{"compound": "Cu3 In1", "space_group": "#59", "method": "r²SCAN", "ΔHf [eV per atom]": 0.0}
{"compound": "anti-CdCl2-type Cs2O", "expt.": "formation enthalpy -82.7 kcal/mol (298 K)", "method": "r2SCAN+rVV10", "ΔHf [eV per atom]": -1.2}